Computed values

RPBE run on Mn diffusion in fcc Cu (bulk) (remark: the same calculation in r2SCAN missed its lab check) finished: migration energy of the substitutional manganese–copper vacancy complex = 0.65 eV